DFT results

When Te vacancy in AgAlTe2 (space group I-42d) is calculated with r2SCAN+rVV10 with HSE06 band edges, the charge-state transition level (2+/0) referenced to the VBM is 0.27 eV, the charge-state transition level (2+/0) under the CBM is 1.85 eV, the charge-state transition level (0/-) referenced to the VBM is 1.08 eV, the charge-state transition level (0/-) under the CBM is 1.03 eV, the charge-state transition level (-/2-) referenced to the VBM is 1.58 eV and the charge-state transition level (-/2-) under the CBM is 0.54 eV.
When vacancy-assisted diffusion of substitutional Cu on Zn sites in zinc selenide (ZnSe) (-3 charge state) is calculated with r2SCAN meta-GGA (remark: The guest and the vacancy have formal charges of one sign, so they may repel, and be kept together only by the definition), the migration barrier in all three dimensions is 1.21 eV and the energy of the highest saddle point for an impurity jump is 1.00 eV.
When a random mixed crystal of Mg$_{0.636}$Pb$_{0.364}$S (space group Fm$\bar{3}$m) is calculated with HSE06 hybrid DFT, the calculated electronic band gap E$_{g}$ with SOC included is 1.95 eV.
When the (001) surface plane of SrIrSi$_{2}$ (space group Cmcm) (SrIrSi$_{2}$-terminated, with SrIrSi$_{2}$ beneath) is calculated with r2SCAN meta-GGA, the surface energy per unit area is 1.09 J m⁻².
We ran r2SCAN with HSE06 band edges on F on S's site in ZnGa2S4 (space group P-42m) (in the growth that favours it most) (remark: further charges may be stable) and found that its defect formation energy with E$_{F}$ halfway between the VBM and CBM is 1.10 eV.
We ran HSE06 hybrid DFT on F on O's site in PKU-5 (Al4B6O15) (site 9b at 0.17 0.8 0.9) and found that its charge-state transition level (+/-) referenced to the VBM is 4.93 eV and its charge-state transition level (+/-) under the CBM is 2.83 eV.
We ran r2SCAN with HSE06 band edges on a Mn atom occupying a Zr lattice site in Ruddlesden–Popper Ba$_{3}$Zr$_{2}$O$_{7}$ (remark: further charges may be stable) and found that its spectral width of the emission at T = 300 K (h⁺ capture, initial q = -1) is 0.68 eV.
When Mg on La's site in Li5La5Si4N12 (space group P-4b2) (site 2d at 0 0.5 0.5, in the growth that favours it most) is calculated with r2SCAN with HSE06 band edges (remark: further charges may be stable), the defect formation energy with E$_{F}$ halfway between the VBM and CBM is 1.76 eV.
When S on In's site in chalcopyrite CuInS2 (space group I-42d) is calculated with r2SCAN with HSE06 band edges, the emission bandwidth at 300 K for electron capture by a center of charge +1 is 0.23 eV.
We ran HSE06 hybrid DFT on a N atom occupying a Se lattice site in YSc$_{2}$In$_{3}$Se$_{6}$ (space group C2/m) (8j site at (0.24, 0.17, 0.21)) and found that its charge-state transition level (0/-) referenced to the VBM is 0.00 eV and its charge-state transition level (0/-) under the CBM is 0.73 eV.
We ran r2SCAN with HSE06 band edges on the Li interstitial in ReO3-type scandium fluoride (remark: further charges may be stable) and found that its charge-state transition level (+/0) referenced to the VBM is 6.80 eV and its charge-state transition level (+/0) under the CBM is 2.00 eV.
When the neutral Sb vacancy in cobalt triantimonide skutterudite (Sb-rich) is calculated with r2SCAN meta-GGA, the energy of formation with atoms fixed at their unrelaxed positions is 3.26 eV and the change in net magnetisation is 1 μ_B.